| Compound | Symmetry | Case | Theory | Result |
|---|---|---|---|---|
| CoV2RuO6 | R3 | - | DFT-PBEsol | DOS within ~0.2 eV of EF 0.510 states/eV per atom; spin polarisation near the Fermi level 98.44 %; maximum site-projected spin moment 0.998 Bohr magnetons |
| HfTi3N4 | Pm-3m | on the lattice of HfCr3N4 | DFT-PBE | DOS within ~0.2 eV of EF 0.413 states/eV per atom |